Computed values

We ran HSE06 hybrid DFT on the (111) face of L12 NbRh<sub>3</sub> (8.9 Å slab) (remark: doubtful: it includes the strain energy of another functional's geometry) and found that its surface formation energy is 2.62 J m⁻². We ran MACE-MPA-0 (machine-learned potential) on the (11-20) face of SrZn<sub>3</sub> in R-3m, no. 166 (8.6 Å slab) and found that its surface formation energy is 0.73 J m⁻². When the (001) surface of TiGaAl in I41/amd (6.0 Å film) is calculated with DFT-LDA, the surface formation energy is 1.85 J m⁻². We ran rSCAN on the (11-20) face of Cl<sub>6</sub>KLiPd in P312, no. 149 (9.4 Å slab) (remark: doubtful: it includes the strain energy of another functional's geometry) and found that its surface formation energy is 0.39 J m⁻².